Simulation summary

r2SCAN (VASP, relaxed) predicts that P for Si in plane 2 (site 1, with 2 Ge and 2 Si as neighbours) at a contact of amorphous Ti0.50(Si,Ge)0.50 on Si0.5Ge0.5, sample 15 has an energy change on segregation from the bulk of -0.931 eV, a change in n-type Schottky barrier height of -0.401 eV and a change in volume relative to the undoped structure of 0.0874 Å³.

PET-MAD (a learned potential) predicts that the O2/Os(0001) system at 1/2 ML O precoverage and -3% applied strain has an O2 dissociation barrier of 0.00 eV and an O2 dissociative chemisorption energy of -5.04 eV.

PET-MAD (a learned potential) predicts that the (10-11) ruthenium grain boundary containing an interstitial oxygen impurity in cavity 3 has an average segregation energy per defect of -0.449 eV, an E_GB of -0.147 J/m2 and an excess volume per unit area of 0.558 Å.

HSE06 (VASP) predicts that O2 on Be(0001), with oxygen at 1/4 ML has an O2 dissociation barrier of 0.19 eV, an O2 dissociative chemisorption energy of -9.18 eV and an initial work function before O2 adsorbs of 5.68 eV.

PET-MAD (a learned potential) predicts that lead diffusing via Si⁰–Si³⁺–O at the SiO2/Si(110) interface (model A, entry 1, Si–Si bond length 2.33 Å, Si–O–Si bond angle 125°) has a defect formation energy relative to the atom in c-Si of 2.81 eV and an energy change ΔE of the diffusion jump of 0.884 eV.

OrbMol (a learned potential, on PBE0 structures) gives H3C–SiH3 bond insertion by Al(CH3) a ΔE‡ for insertion of 137.57 kJ mol⁻¹, an overall reaction energy of -104.26 kJ mol⁻¹ and a singlet-triplet energy difference of the attacking reactant of 135.27 kJ mol⁻¹.

r2SCAN (our DFT code, on a learned potential's structure) predicts that a (10-13) ruthenium grain boundary with one atom removed from a large-volume site and one from a small-volume site per 2-fold cell has a specific resistance of 0.6006 fΩ m².

PET-MAD (a learned potential) gives O/Pt/Cu/Pt(111) at -1.5% strain an O adsorption energy at 1/4 ML coverage of -1.75 eV, a differential O chemisorption energy (1/4 → 1/2 ML) of -0.934 eV, a ΔE_ads(O, 1/2 → 1 ML) of 0.188 eV and a perpendicular O vibrational frequency at 1/4 ML of 467 1/cm.

PET-MAD (a learned potential) predicts that oxygen on Ag(111) at +7% strain has an O adsorption energy at 1/4 ML coverage of -1.81 eV, a differential O chemisorption energy (1/4 → 1/2 ML) of -0.64 eV, a ΔE_ads(O, 1/2 → 1 ML) of 0.846 eV and a perpendicular O vibrational frequency at 1/4 ML of 129 1/cm.

HSE06 hybrid DFT gives O hopping along O-Si⁴⁺-O in amorphous SiO2, model G (around 62: Si-O-Si 130° and 134°) at +5.0% strain an energy change ΔE of the diffusion jump of -0.560 eV and an activation energy for migration of 1.13 eV.

PET-MAD (a learned potential) predicts that a Σ5(210) grain boundary in Cu with S in hole 1 and its roomy atom taken out and its tight atom taken out, in a 3-fold cell has an average segregation energy per defect of -1.00 eV and an excess volume per unit area of 0.659 Å.

OrbMol (a learned potential, on PBE0 structures) gives CH2O leaving HF2Si-OCH2F an activation energy E_a of 1.316 eV and a reaction energy of 0.064 eV.

CCSD(T) at the basis limit gives COF2 release from H2(H3SiO)Si-OCF3 an activation energy E_a of 1.481 eV and a reaction energy of -0.097 eV.

a tunnelling model on r2SCAN (VASP, relaxed, k points: 4) predicts that Ga for Ge in the film (site 1, with 5 Ti and 1 Ge as neighbours) at a contact of amorphous Ti0.50(Si,Ge)0.50 on Si0.5Ge0.5, sample 13 has a decimal logarithm of the specific contact resistivity in ohm cm² of -9.00.

PET-MAD (a learned potential, unrelaxed) gives Sn substituting for Si in plane 5 (site 3, 4 Si neighbors) at the a-Co0.50Si0.50/Si interface, sample 2 an energy change on segregation from the bulk of -0.0834 eV.

r2SCAN (VASP, relaxed) gives substitutional Al on Ge site 4 (2 Ni and 2 Ge neighbors) in layer 1 of the a-Ni0.50Ge0.50/Ge interface (sample 3) an energy change on segregation from the bulk of -0.341 eV, a change in n-type Schottky barrier height of 0.193 eV and a change in volume relative to the undoped structure of -0.932 Å³.

PET-MAD (a learned potential) predicts that O/Pt/Au/Pt(111) at -0.5% strain has an O adsorption energy at 1/4 ML coverage of -1.93 eV, a differential O chemisorption energy (1/4 → 1/2 ML) of -1.13 eV, a ΔE_ads(O, 1/2 → 1 ML) of 0.201 eV and a perpendicular O vibrational frequency at 1/4 ML of 462 1/cm.

LDA (SIESTA, unrelaxed, basis: double-ζ polarised, reach ang: 12, transmission mesh ang: 130) predicts that the B-doped W Σ5(310) GB (interstitial site 1) has a specific resistance of 1.435 fΩ m².

PET-MAD (a learned potential) gives a Σ11(113) grain boundary in Cu with a vacancy at its most open atomic site an average segregation energy per defect of -1.19 eV and an excess volume per unit area of 0.152 Å.

PET-MAD (a learned potential) gives O2 on the (0001) face of rhenium with 3/8 of a monolayer of O adatoms at sites away from the pair an O2 dissociation barrier of 0.00 eV and an O2 dissociative chemisorption energy of -8.88 eV.

PET-MAD (a learned potential, unrelaxed) predicts that B for Ge in the film (site 7, with 7 Ti and 1 Ge as neighbours) at a contact of amorphous Ti0.50Ge0.50 on Ge, sample 1 has an energy change on segregation from the bulk of 0.0823 eV.

kinetic Monte Carlo on PET-MAD (a learned potential) predicts that oxygen on a monolayer of Pt on Ir(111), after 1 L of O2 at 400 K has a θ_O of 0.28 ML.

PET-MAD (a learned potential) gives Tl hopping along O-Si⁴⁺-O at a Si(001)/SiO2 interface, model A (around 10: Si-O-Si 134° and 118°) at -2.0% strain an energy change ΔE of the diffusion jump of 3.77 eV and an activation energy for migration of 3.77 eV.

HSE06 + SOC gives substitutional B on Si site 2 (2 Ti, 1 Ge and 2 Si neighbors) in the amorphous Ti0.33(Si,Ge)0.67 contact layer on Si0.5Ge0.5 (sample 2) an energy change on segregation from the bulk of -0.416 eV and a change in n-type Schottky barrier height of 0.0379 eV.